{"formula": "tetragonal V3W", "sg": "P4/mmm, no. 123", "xc": "DFT-PBEsol", "lattice constant a [Å]": 4.256, "c-axis lattice parameter [Å]": 3.008, "mass per unit volume [g cm⁻³]": 10.26, "mean nearest-neighbour distance [Å]": 2.606}
{"formula": "YSc2GaN4", "sg": "Pmm2", "xc": "DFT-r2SCAN", "hole conductivity effective mass (directional harmonic mean) [mₑ]": 1.500}
{"formula": "monoclinic Ta3Al2Si4", "sg": "C2, no. 5", "xc": "revTPSS", "DOS near EF (about ±0.2 eV) [states/eV per atom]": 0.198}
{"formula": "HfZrPd4", "sg": "F-43m", "xc": "vdW-DF", "DOS near EF (about ±0.2 eV) [states/eV per atom]": 1.087}
{"formula": "tetragonal tantalum diarsenide (TaAs2)", "sg": "P4/nmm, no. 129", "xc": "DFT-r2SCAN", "(ρλ)_c [10⁻¹⁶ Ω m²]": 32.24}
{"formula": "Mg2Pb3S3Se2", "sg": "R-3m", "xc": "DFT-r2SCAN", "hole conductivity effective mass (directional harmonic mean) [mₑ]": 0.267}
{"formula": "Ag2PdSn", "sg": "P4/mmm", "xc": "DFT-HSE06", "DOS near EF (about ±0.4 eV) [states/eV per atom]": 0.303}
{"formula": "orthorhombic BeSiAs2", "sg": "Pna2_1, no. 33", "xc": "TASK", "calculated energy band gap [eV]": 1.68}
{"formula": "orthorhombic CSi9", "sg": "Imm2, no. 44", "xc": "DFT-r2SCAN", "mass per unit volume [g cm⁻³]": 2.468, "mean nearest-neighbour distance [Å]": 2.177, "lattice constant a [Å]": 3.680, "lattice parameter b [Å]": 18.57, "c-axis lattice parameter [Å]": 5.212, "mean distance d_avg of the 4 nearest atoms from the C site [Å]": 2.017}
{"formula": "rhombohedral KInC2O6", "sg": "R-3, no. 148", "xc": "DFT-r2SCAN", "volume [Å3/atom]": 13.2}
{"formula": "rhombohedral Mg2Zn5S5Te2", "sg": "R3m, no. 160", "xc": "DFT-PBEsol", "volume [Å3/atom]": 22.6}
{"formula": "tetragonal copper nitroprusside (FeCuC5N6O)", "xc": "DFT-r2SCAN", "calculated energy band gap [eV]": 1.83}
{"formula": "La2Fe2Al2C", "sg": "C2/m", "xc": "DFT-r2SCAN", "DOS near EF (about ±0.4 eV) [states/eV per atom]": 0.703}
{"formula": "TiV2Ga3", "sg": "Cmmm", "case": "+1.2% uniaxial strain along [010]", "xc": "DFT-r2SCAN", "DOS near EF (about ±0.2 eV) [states/eV per atom]": 0.486, "elastic strain energy [meV atom⁻¹]": 0.700, "longitudinal stress in uniaxial tension (+) or compression (−) [GPa]": 1.339}
{"formula": "cubic perovskite BaMoO3", "xc": "PET-OMAD-S (machine-learned potential)", "remark": "without LO-TO splitting", "highest phonon wavenumber at q = 0 (without LO–TO splitting) [cm-1]": 538}
{"formula": "triclinic MgBeSnPbP2As2", "sg": "P1, no. 1", "xc": "SevenNet-0 (machine-learned potential)", "volume [Å3/atom]": 25.1}
{"formula": "Lu2WMo", "sg": "P4mm", "xc": "DFT (LDA)", "volume [Å3/atom]": 20.0}
{"formula": "ZrSi5C6", "sg": "R3", "case": "on the lattice of TiSi5C6", "xc": "DFT-HSE06", "calculated minimum direct band gap [eV]": 2.756}
{"formula": "orthorhombic HfTi2SiO8", "sg": "Cmm2, no. 35", "xc": "DFT-PBEsol", "hole conductivity effective mass (directional harmonic mean) [mₑ]": 2.236}
{"formula": "W5MoN6", "sg": "P-6m2", "xc": "DFT-PBEsol", "volume [Å3/atom]": 10.0}
{"formula": "InAl4N5", "sg": "R-3m", "case": "-0.8% biaxial strain in the (0001) plane", "xc": "PET-OMat-S+D3(BJ) (machine-learned potential)", "elastic strain energy [meV atom⁻¹]": 2.315, "direction-averaged in-plane stress σip (positive for tension) [GPa]": -5.155}
{"formula": "hexagonal ScIrSi", "sg": "P-62m, no. 189", "xc": "DFT-r2SCAN", "calculated energy band gap [eV]": 0.00}
{"formula": "trigonal MoSiGe", "sg": "P3_212, no. 153", "case": "(0001) biaxial strain, ε = +1.5%", "xc": "HISS", "calculated minimum direct band gap [eV]": 1.056, "elastic strain energy [meV atom⁻¹]": 7.873, "direction-averaged in-plane stress σip (positive for tension) [GPa]": 5.923}
{"formula": "cubic Ba2MgSeO6", "sg": "Fm-3m, no. 225", "xc": "DFT-HSE06", "Poisson's ratio (Voigt–Reuss–Hill average)": 0.251, "isotropic aggregate VP [km s⁻¹]": 6.081, "transverse sound velocity vt of the polycrystalline aggregate [km s⁻¹]": 3.506, "Debye temperature (elastic) [K]": 499.0}
{"formula": "monoclinic ordered In0.75Ga0.25Se0.75S0.25", "sg": "Cm, no. 8", "case": "+1.5% [001] uniaxial strain", "xc": "r2SCAN+D3(BJ)", "volume [Å3/atom]": 27.7}
{"formula": "Al3PAsSb", "sg": "C222", "case": "-1% uniaxial strain along [010]", "xc": "PET-OMat-S (machine-learned potential)", "volume [Å3/atom]": 24.6}
{"formula": "tetragonal Ba2MgTe2Cl2", "sg": "I4/mmm, no. 139", "xc": "DFT-PBEsol", "remark": "doubtful: two programs disagree under PBEsol", "Poisson's ratio (Voigt–Reuss–Hill average)": 0.336, "transverse sound velocity vt of the polycrystalline aggregate [km s⁻¹]": 1.629, "Debye temperature (elastic) [K]": 166.4}
{"formula": "cubic TiMnRhGe", "sg": "F-43m, no. 216", "case": "(001) biaxial strain, ε = +0.8%", "xc": "MACE-MPA-0 (machine-learned potential)", "remark": "without LO-TO splitting", "highest phonon wavenumber at q = 0 (without LO–TO splitting) [cm-1]": 244}
{"formula": "trigonal GaAl2BP4", "sg": "P3m1, no. 156", "case": "(0001) biaxial strain, ε = +0.5%", "xc": "optPBE-vdW", "volume [Å3/atom]": 18.9}
{"formula": "rhombohedral Y2Co3Ge", "sg": "R-3m, no. 166", "xc": "DFT (LDA)", "DOS near EF (about ±0.4 eV) [states/eV per atom]": 1.131}
{"formula": "Zr2GaSb3", "sg": "P-4m2", "xc": "DFT-PBEsol", "volume [Å3/atom]": 21.9}
{"formula": "Sc2Se2Te", "sg": "Immm", "xc": "DFT-r2SCAN", "remark": "without LO-TO splitting", "highest phonon wavenumber at q = 0 (without LO–TO splitting) [cm-1]": 255}